triclinic NaSiSe2 in P-1 was studied in HSE06 hybrid DFT, where its computed energy gap equals 2.7 eV.